First-principles data

CdBH₅ (C2/c, monoclinic), fixed ZnBH₅ cell | GLLB-SC | average electron effective mass 0.67 m_0
CaMg5Se6 (C2/m), +1.6% biaxial strain in the (100) plane | GLLB-SC | average electron effective mass 0.39 m_0
CaGeO3 wollastonite (P-1), +2.4% biaxial strain in the (001) plane | DFT (PBEsol) | average electron effective mass 0.44 m_0
C₂H₆Se₆ (P2₁/c, monoclinic) | vdW-DF3-opt2 | average electron effective mass 1.66 m_0
La₄Sc₃InO₁₂ (P-1, triclinic) | DFT (PBEsol) | average electron effective mass 1.87 m_0
silver hydrogen fluoride (AgHF₂) (P6₃/mmc, hexagonal), +1.6% (0001) biaxial strain | DFT (PBEsol) | average electron effective mass 0.55 m_0
C4H5N2O3P (P21/c) | rVV10 | average electron effective mass 2.97 m_0
scheelite-type barium molybdate, -1.5% uniaxial deformation along [100] | DFT (r2SCAN) (remark: doubtful) | average electron effective mass 2.53 m_0